Computed values

| Crystal | Space group | System | Theory | Result |
|---|---|---|---|---|
| tetragonal As4BeCdGe2 | I-4 | +2% uniaxial strain along [001], other dimensions held | DFT-HSE06 | mean NN distance 2.389 Å; shortest Ge–X distance (X in the first shell) 2.451 Å; first-shell Ge bond distance (max.) 2.481 Å |
| tetragonal PrRuSi | P4/nmm | on the lattice of PrCoSi | DFT-PBEsol | mean NN distance 2.567 Å; mean Ru-site bond distance (CN = 4) 2.371 Å |
| rhombohedral Hg3Te4Zn | R3m | on the lattice of ZnCd3Te4 | DFT-r2SCAN | mean NN distance 2.766 Å; mean Hg-site bond distance (CN = 4) 2.823 Å |
| trigonal F6SnSr | P312 | +5.4% shear strain between [11-20] and [1-100] | DFT-r2SCAN | mean NN distance 2.027 Å; shortest Sn–X distance (X in the first shell) 1.971 Å; first-shell Sn bond distance (max.) 1.975 Å |
| orthorhombic BaCaSb2Sn | Cmc2_1 | on the lattice of BaCaZnSb2 | DFT-r2SCAN | mean NN distance 3.058 Å; mean Sn-site bond distance (CN = 4) 3.047 Å |
| tetragonal BaGeMn | P4/nmm | -1% biaxial strain in the (100) plane | DFT-r2SCAN | mean NN distance 2.868 Å; shortest Ba–X distance (X in the first shell) 3.423 Å; first-shell Ba bond distance (max.) 3.650 Å; relative change in the (100) interplanar spacing 0.023 % |
| tetragonal CGa2S | P-4m2 | on the lattice of Al2CS | DFT-r2SCAN | mean NN distance 2.069 Å; mean Ga-site bond distance (CN = 2) 1.978 Å |
| orthorhombic GeSiSn2 | Pmm2 | -2.25% uniaxial strain along [010], other dimensions held | DFT-r2SCAN | mean NN distance 2.539 Å; shortest Sn–X distance (X in the first shell) 2.580 Å; first-shell Sn bond distance (max.) 2.761 Å |